- rhombohedral AgCs2Cl in R3m, no. 160: DFT-r2SCAN cell volume per atom 47.9 Å³/atom